amorphous In-Zn oxide (In:Zn = 1:2), O atom (bonded to 2 In and 1 Zn at 1.91 to 2.12 Å), defect-free, quenched sample 4 | r2SCAN with semicore states (remark: such values missed their lab check; a learned potential made the glass) | NQCC C_Q for ¹⁷O 5.56 MHz
amorphous InGaZnO_x (In/Ga/Zn molar ratio 1/1/4), O atom (bonded to 1 Ga and 2 Zn; 3.61 Å from the defect) at interstitial H (charge +1; as a hydroxyl; nearest metals Zn at 2.4 Å, In at 2.5 Å, Zn at 2.5 Å, In at 2.6 Å and Zn at 2.7 Å) | r²SCAN (remark: such values missed their lab check; a learned potential made the glass; includes a lasting rearrangement of the glass) | NQCC C_Q for ¹⁷O 4.03 MHz | asymmetry ηQ of the quadrupole coupling tensor 0.44
a-InGaO (In:Ga = 1:5), O atom (bonded to 2 In and 2 Ga; 3.89 Å from the defect) at interstitial H (charge +1; as a hydroxyl; nearest metals Ga at 2.3 Å, Ga at 2.5 Å, In at 2.8 Å, Ga at 2.8 Å and In at 3.3 Å) | r²SCAN (remark: such values missed their lab check; a learned potential made the glass; includes a lasting rearrangement of the glass; the sign means little, as η is near 1) | NQCC C_Q for ¹⁷O 2.73 MHz | asymmetry ηQ of the quadrupole coupling tensor 0.96
amorphous InGaZnO_x (In/Ga/Zn molar ratio 1/3/2), O atom (bonded to 1 In, 2 Ga and 1 Zn; to 1 In, 1 Ga and 1 Zn without the defect; 3.27 Å from the defect) at an O vacancy holding one H (charge +1; as H on metal; the missing O was bonded to 2 Ga and 1 Zn; nearest metals Ga at 1.8 Å, Zn at 2.0 Å, Ga at 2.8 Å, Zn at 3.3 Å and Ga at 3.5 Å) | r²SCAN (remark: such values missed their lab check; a learned potential made the glass; includes a lasting rearrangement of the glass; the sign means little, as η is near 1) | NQCC C_Q for ¹⁷O 2.39 MHz | asymmetry ηQ of the quadrupole coupling tensor 0.95
amorphous InGaZnO_x (In/Ga/Zn molar ratio 2/1/2), O atom (bonded to 3 In and 1 Ga; 3.15 Å from the defect) at an O vacancy holding two H (charge +2; as one H on metal and a hydroxyl; the missing O was bonded to 1 In, 1 Ga and 1 Zn; nearest metals Ga at 1.7 Å, In at 2.3 Å, Zn at 2.4 Å, In at 3.3 Å and Zn at 3.4 Å) | r²SCAN (remark: such values missed their lab check; a learned potential made the glass; the sign means little, as η is near 1) | NQCC C_Q for ¹⁷O 3.54 MHz | asymmetry ηQ of the quadrupole coupling tensor 0.90
amorphous In-Ga-Zn oxide (In:Ga:Zn = 2:3:1), O atom (bonded to 1 In, 2 Ga and 1 Zn; 2.42 Å from the defect) at an O vacancy (charge 0; the missing O was bonded to 1 In and 2 Ga; nearest metals Ga at 1.6 Å, Ga at 1.6 Å, In at 2.3 Å, Ga at 3.5 Å and Ga at 3.8 Å) | r²SCAN (remark: such values missed their lab check; a learned potential made the glass) | NQCC C_Q for ¹⁷O 1.47 MHz | asymmetry ηQ of the quadrupole coupling tensor 0.79
a-GaZnO (Ga:Zn = 5:1), O atom (bonded to 2 Ga and 1 Zn at 1.81 to 1.98 Å), defect-free, quenched sample 5 | r2SCAN with semicore states (remark: such values missed their lab check; a learned potential made the glass) | NQCC C_Q for ¹⁷O 6.08 MHz
amorphous In-Ga-Zn oxide (In:Ga:Zn = 3:2:1), O atom (bonded to 1 In and 2 Ga; 3.37 Å from the defect) at interstitial H (charge +1; as a hydroxyl; nearest metals Ga at 2.4 Å, In at 2.6 Å, Ga at 2.7 Å, Ga at 2.7 Å and In at 3.2 Å) | r²SCAN (remark: such values missed their lab check; a learned potential made the glass) | NQCC C_Q for ¹⁷O 5.39 MHz | asymmetry ηQ of the quadrupole coupling tensor 0.24